First-principles data

r²SCAN run on Mn2Ge (space group P-3m1) finished: volume per atom = 14.8 Å³/atom
Boltzmann equation in PET-MAD, on a structure that the potential relaxed and DFT didn't run on ordered MgSe0.2S0.8 (space group I-4), temperature: 300 finished: coherence (tunnelling) conductivity normalised to total κL at 300 K (BTE, MLIP force constants) = 1.04 %, τ_4ph⁻¹/τ_tot⁻¹ for heat-carrying phonons at T = 300 K (machine-learned potential, Boltzmann equation) = 7.9 %, phonon mean free path at 50% cumulative lattice thermal conductivity at 300 K (BTE, machine-learning potential) = 104.2 nm, lattice contribution to the a-axis thermal conductivity at 300 K (MLFF + BTE) = 16.75 W/m·K, MLIP-based phonon thermal conductivity in the b direction at 300 K from Boltzmann transport theory = 16.75 W/m·K, lattice thermal conductivity κL in the c direction at 300 K from the phonon BTE with a machine learning interatomic potential = 15.93 W/m·K
r²SCAN run on Mg5ZrAg4In2 (space group P4/mmm) finished: K0 = 71 GPa
derived from AMSET without the carriers' screening of phonons (r2SCAN's bands fitted to HSE06's, with spin-orbit coupling), and from the phonons' Boltzmann equation (r2SCAN+rVV10) run on Ba3CeSe7 (space group Imm2) finished: n-type zT_max at 600 K with κ_lat extrapolated from 300 K = 0.030
r²SCAN run on HfTa3Fe5Sb4 (space group R3m) finished: K0 = 168 GPa
r²SCAN run on Ca2La3GeAs2N (space group Cmcm) finished: net spin moment = 0.00 μB/atom
r²SCAN run on Ga4As3N (space group P-43m) finished: calculated band gap = 0.00 eV
r2SCANh run on CdGe4Te4Se (space group P3m1) finished: calculated band gap = 1.24 eV
r²SCAN run on ordered Zr0.75Ti0.25Ta4N6 (11-20) surface (space group P312) finished: E_surf = 2.41 J/m²
r2SCAN with independent particles and HSE06's gap run on Ga5As5H5I2BrCl2 (space group P3m1) finished: variation of the optical absorption onset with polarisation = 2.20 eV, high-frequency dielectric constant ε∞ in the independent-particle approximation = 5.81, photovoltaic efficiency limit for an absorber thickness of 500 nm = 23.1 %, absorption coefficient at 589 nm = 1.10 per μm
r2SCAN, from the optical spectrum run on In3S4 (space group Fd-3m) finished: Drude plasma frequency = 3.54 eV
r2SCAN+U run on GaCrVO4Cl (space group C2/m) finished: density ρ = 4.36 g/cc, energy relative to the most stable decomposition products = 29 meV atom⁻¹
r2SCAN+rVV10 run on Ba2InVO6 (space group P4mm) finished: density ρ = 6.53 g/cc, energy relative to the most stable decomposition products = 56 meV atom⁻¹, atomisation energy per atom = 5.72 eV per atom
r²SCAN run on Ba4YBi2NbO12 (space group P2/m) finished: volume per atom = 15.8 Å³/atom
BSE on r2SCAN run on (SF3)(BF4) (space group R3m) finished: S K-edge linear dichroism = 2.14 Mb, redshift of the first sulfur K-edge peak from the conduction band onset by the Bethe-Salpeter equation = 7.7 eV
Boltzmann equation in r2SCAN run on ordered CdSn0.5Ge0.5P2 (space group I-4) finished: coherence fraction κC/(κP + κC) at 300 K from r2SCAN BTE calculations = 0.38 %, ratio of maximum to minimum directional lattice thermal conductivity at 300 K from the Boltzmann transport equation with the r2SCAN functional = 1.08, minimum over directions of the lattice thermal conductivity κl at 300 K from r2SCAN Boltzmann transport = 12.96 W/m·K, mean relative phonon linewidth at 300 K (BTE, r2SCAN) = 0.57 %, average lattice thermal conductivity at 300 K from the Boltzmann transport equation with r2SCAN = 13.63 W/m·K